| Compound | Symmetry | Functional | E_form [eV atom⁻¹] |
|---|---|---|---|
| Mg2KGaS4 | I-42m, tetragonal | r2SCAN+rVV10+SOC | -1.42 |
| AgCuAu2 | Pmm2, orthorhombic | r2SCAN | -0.01 |
| CsNaS | P4_2/mmc, tetragonal | HSE06 | -0.90 |
| Sc3Ru2Cd | P4/mmm, tetragonal | PBEsol | -0.52 |